Simulation summary

Formula, Symmetry, Functional, Calculated band-gap energy [eV]
CsLiY2O4, P63/mmc, r2SCAN, 3.85
CuH2Rb, #123, HSE06, 1.99
SrIF, Pnma, DD-r2SCANH with spin-orbit coupling, 6.49
AcOF, F-43m, HSE06, 5.72